DFT results

Within r²SCAN+rVV10, NaCuTe2 (space group P21/c) is found to have a formation energy of -0.44 eV per atom.
AgSi<sub>2</sub>P<sub>3</sub> (space group Cc, No. 9) was studied in r²SCAN+rVV10, where its formation energy equals -0.14 eV per atom.